Computed values

When AgKRbPS4 in I-4 is calculated with DFT (r2SCAN), the average volume per atom is 26.6 Å³/atom.